Compound & Space group & System & Functional & Density of states within about 0.2 eV of the Fermi level [states/eV per atom] \\
\hline
MgTi4O8 & No. 216 & (001) surface, 4.2 Å thin film & BEEF-vdW & 0.493 \\